* gas-phase reaction SiCl(CH3)3 → SiCl(CH3)2 + CH3: CCSD(T)//PBE0-D3(BJ) (remark: not checked against measurements) reaction enthalpy at 298 K 387.4 kJ/mol
* the gas-phase reaction Al(C2H5)Cl2 → AlCl2 + C2H5: rev-vdW-DF2//PBE0-D3(BJ) (remark: not checked against measurements) reaction enthalpy at 298 K 303.0 kJ/mol
* gas-phase reaction BH2OC(CF3)(CHC(CF3)(O)) → BHOC(CF3)(CHC(CF3)(O)) + H: RPBE//PBE0-D3(BJ) (remark: not checked against measurements) reaction enthalpy at 298 K 179.7 kJ/mol
* gas-phase reaction BiH2(vinyl) → BiH3 + C2H2: PBE0-D3(BJ) (remark: not checked against measurements) reaction enthalpy at 298 K 163.2 kJ/mol, reaction entropy at 298 K and 1 bar 126 J/(mol K)
* the gas-phase abstraction Al(CH3CH(CH3)O)(CH3)2 + CH3 → Al(CH3CH(CH2)O)(CH3)2 + CH4: PBE0-D3(BJ)//ωB97X-D3(BJ) reaction enthalpy at 298 K -12.0 kJ/mol
* the gas-phase reaction GeH3(OMe) → GeH2 + MeOH: CCSD(T)//PBE0-D3(BJ) (remark: not checked against measurements) reaction enthalpy at 298 K 169.7 kJ/mol
* gas-phase reaction MoO2Cl → MoOCl + O: CCSD(T)//PBE0-D3(BJ) (remark: not checked against measurements) reaction enthalpy at 298 K 604.4 kJ/mol
* gas-phase reaction RuF4 → RuF3 + F: RPBE//PBE0-D3(BJ) (remark: not checked against measurements) reaction enthalpy at 298 K 363.5 kJ/mol
* gas-phase reaction Ge(vinyl)4 → GeH(vinyl)3 + C2H2: CCSD(T)//PBE0-D3(BJ) (remark: not checked against measurements) reaction enthalpy at 298 K 163.1 kJ/mol
* gas-phase reaction WOBr4 + SiH4 → W(O)HBr3 + SiH3Br: PBE0-D3(BJ) (remark: not checked against measurements) reaction enthalpy at 298 K -13.3 kJ/mol, reaction entropy at 298 K and 1 bar 32 J/(mol K)
* gas-phase ligand exchange WH2Cp2 + AlH3 → WH3Cp + AlH2Cp: PBE0-D3(BJ)//ωB97X-D3(BJ) (remark: not checked against measurements; a ground state's spin is unsure; strong spin-orbit coupling is left out) reaction enthalpy at 298 K 240.9 kJ/mol
* the gas-phase insertion TiCl4 + SiH2 → Ti(SiH2Cl)Cl3: r2SCAN-D4//ωB97X-D3(BJ) (remark: the same calculation in ωB97M-V missed its lab check on transition metals' reaction enthalpies) reaction enthalpy at 298 K -164.3 kJ/mol